DFT results

crystal; space group; theory; mean atomic volume [A^3/atom]
Hf3CoO; Cmcm, #63; DFT (PBEsol); 15.0